{"formula": "bare Cu(111)", "case": "(cyclopentadienyl)tris(dimethylamido)hafnium adsorbed on a full inhibitor layer of octylphosphonic acid (bound by OctPO3H2 → PC8H18O3* + ½ H2; 5.4 per nm²), less one molecule per cell,, 1.48 nm² cell", "xc": "rev-vdW-DF2//r²SCAN+rVV10", "remark": "not checked against measurements; the reference layer relaxed to a lower form", "molecular adsorption energy (negative if bound) [eV]": -0.54}
{"formula": "amorphous HfO2 with 6.7 OH/nm²", "case": "reaction [C6H6N]* + Hf(OiPr)4 → OiPr* + [C6H6N]Hf(OiPr)3 (Hf(OiPr)4 = tetraisopropoxohafnium) at a full inhibitor layer of aniline (bound by aniline + OH* → C6H6N* + H2O; 4.2 per nm²), less one molecule per cell,, 1.19 nm² cell", "xc": "ωB97M-V//r²SCAN+rVV10", "remark": "not checked against measurements; crowded by its periodic images; from a constrained structure, not a true saddle; one patch of a glass that a learned potential made", "ETS − EIS, with the adsorbed state as initial state (IS) [eV]": 0.48}
{"formula": "wurtzite CoO(0001) with 5.7 bridging OH per nm² (a model of cobalt's native oxide)", "case": "reaction [C4H9S]* + MoO2Cl2 → Cl* + [C4H9S]MoO2Cl at a full inhibitor layer of butanethiol (bound by BuSH + OH* → C4H9S* + H2O; 5.7 per nm²), less one molecule per cell,, 1.40 nm² cell, gas at 10 Pa", "xc": "transition-state theory on optB88-vdW//r²SCAN+rVV10", "remark": "not checked against measurements; from a constrained structure, not a true saddle; its electronic state is in doubt; the top may be a constrained point on the way into the layer; this method nearly closes the oxide's gap; with estimated vibrations", "log10 of the rate constant from the adsorbed state in s⁻¹ at 400 °C": 4.2}
{"formula": "W native oxide, modeled as a-WO3 with 4.1 OH/nm²", "case": "reaction C4H10O3P* + H2 → BuPO3H2 + H* at a full inhibitor layer of butylphosphonic acid (bound by BuPO3H2 + OH* → PC4H10O3* + H2O; 1.4 per nm²), 1.46 nm² cell", "xc": "r²SCAN+rVV10", "remark": "this method missed its lab check on layers' densities and losses; one patch of a glass that a learned potential made", "adsorbed-product state energy with respect to the isolated reactants [eV]": 1.25}
{"formula": "bare Ru(0001)", "case": "bis(cyclopentadienyl)cobalt adsorbed on a full inhibitor layer of bis(dimethylamino)dimethylsilane (bound by SiMe2(NMe2)2 → SiC6H17N2* + ½ H2; 1.9 per nm²), less one molecule per cell,, 1.57 nm² cell, gas at 10 Pa", "xc": "transition-state theory on rev-vdW-DF2//r²SCAN+rVV10", "remark": "not checked against measurements; with estimated vibrations", "log₁₀ of the equilibrium fractional surface coverage of the undissociated molecule at 250 °C, reactions excluded": -2.7}
{"formula": "bare TiSi2(001) in the C54 phase", "case": "reaction C4H12NSi* + H2O → C4H13NSi + OH* at a full inhibitor layer of bis(dimethylamino)dimethylsilane (bound by SiMe2(NMe2)2 → SiC4H12N* + C2H6N*; 1.3 per nm²), 1.57 nm² cell, gas at 10 Pa", "xc": "transition-state theory on r²SCAN+rVV10", "remark": "this method missed its lab check on layers' densities and losses; the slab has a lower form", "lg(k_des/s⁻¹) for gaseous product desorption, T = 250 °C": 8.5, "log10 γ (γ = reaction probability per collision) at 250 °C": -1.4}
{"formula": "bare (100) face of TiN", "case": "reaction Si2Cl6 → SiCl3* + SiCl3* at a full inhibitor layer of butanethiol (bound by BuSH → C4H9S* + ½ H2; 5.6 per nm²), 1.78 nm² cell, gas at 10 Pa", "xc": "transition-state theory on rev-vdW-DF2//r²SCAN+rVV10", "remark": "not checked against measurements; from a constrained structure, not a true saddle; the inhibitors move aside, over an unknown barrier; the reference layer relaxed to a lower form; with estimated vibrations", "log10 of the rate constant from the adsorbed state in s⁻¹ at 400 °C": -34.9}
{"formula": "amorphous Al2O3 with 7.2 OH/nm²", "case": "reaction O-[C3H9Si]* + MoO2(acac)2 → O-MoO(acac)2(O[C3H9Si])* (MoO2(acac)2 = bis(acetylacetonato)dioxomolybdenum) at a full inhibitor layer of (dimethylamino)trimethylsilane (bound by SiMe3(NMe2) + H* → SiC3H9* + C2H7N; 2.7 per nm²), 1.11 nm² cell", "xc": "r²SCAN+rVV10", "remark": "one patch of a glass that a learned potential made; the slab has a lower form", "partial charge of the reacting Si atom at the transition state from Bader analysis [e]": 3.04, "partial charge of the reacting Mo atom at the transition state from Bader analysis [e]": 2.75}
{"formula": "amorphous SiO2 with 4.1 OH/nm²", "case": "reaction O-H* + Ru(EtCp)(NC4H4) → O-Ru(EtCp)* + pyrrole (Ru(EtCp)(NC4H4) = (ethylcyclopentadienyl)(pyrrolyl)ruthenium) at a full inhibitor layer of (dimethylamino)trimethylsilane (bound by SiMe3(NMe2) + H* → SiC3H9* + C2H7N; 2.8 per nm²), 1.45 nm² cell", "xc": "ωB97M-V//r²SCAN+rVV10", "remark": "not checked against measurements; one patch of a glass that a learned potential made; the slab has a lower form", "TS energy relative to separated reactants [eV]": -0.01, "ETS − EIS, with the adsorbed state as initial state (IS) [eV]": 0.74, "ETS(inhibited) − ETS(uninhibited), each at its best site [eV]": 0.32, "ΔE, separated reactants → separated products [eV]": 0.94}
{"formula": "amorphous MoO3, OH coverage 4.1 nm⁻² (native MoOx model)", "case": "reaction O-H* + Ru(tmm)(CO)3 → O-Ru(CO)3(tmm·H)* (Ru(tmm)(CO)3 = tricarbonyl(trimethylenemethane)ruthenium) at a full inhibitor layer of butanethiol (bound by BuSH + OH* → C4H9S* + H2O; 4.1 per nm²), less one molecule per cell,, 1.46 nm² cell, gas at 10 Pa", "xc": "transition-state theory on r²SCAN+rVV10", "remark": "not checked against measurements; from a constrained structure, not a true saddle; one patch of a glass that a learned potential made; with estimated vibrations", "activation energy for reaction out of the adsorbed state from the Arrhenius equation at 250 °C [eV]": 1.61, "log10 of the frequency factor for reaction of the adsorbed molecule in s⁻¹ at 250 °C": 13.2, "log10 of the rate constant from the adsorbed state in s⁻¹ at 250 °C": -2.3, "log10 of the rate constant of the reverse reaction in s⁻¹ at 250 °C": -0.2, "lg(rf / s⁻¹) per site, reverse reaction excluded, T = 250 °C": -9.4}
{"formula": "bare tungsten(110)", "case": "tris(tert-butoxy)(hydroxy)silane adsorbed on a full inhibitor layer of aniline (bound by aniline → C6H6N* + ½ H2; 2.7 per nm²), 1.48 nm² cell, gas at 10 Pa", "xc": "transition-state theory on optB88-vdW//r²SCAN+rVV10", "remark": "not checked against measurements; with estimated vibrations", "log₁₀ of the equilibrium fractional surface coverage of the undissociated molecule at 250 °C, reactions excluded": -4.0}
{"formula": "hydroxylated hexagonal La2O3(0001) (10.0 OH/nm²)", "case": "reaction [C6H5N]H* + Hf(NMe2)4 → [C6H5N]Hf(NMe2)3* + HNMe2 (Hf(NMe2)4 = tetrakis(dimethylamido)hafnium) at a full inhibitor layer of aniline (bound by aniline + OH* → C6H6N* + H2O; 3.3 per nm²), 1.20 nm² cell, gas at 10 Pa", "xc": "transition-state theory on HSE06-D3(BJ)//r²SCAN+rVV10", "remark": "not checked against measurements; a higher saddle may lie on the way; an unconfirmed saddle; other bonds change too; the slab has a lower form; the surface has many forms, and lower ones may exist; the true top may be higher; with estimated vibrations", "log10 of the site-normalized net reaction rate in s⁻¹ at 150 °C, with competing channels neglected": -19.9, "log10 of the site-normalized net reaction rate in s⁻¹ at 250 °C, with competing channels neglected": -17.5, "log10 of the site-normalized net reaction rate in s⁻¹ at 350 °C, with competing channels neglected": -15.8}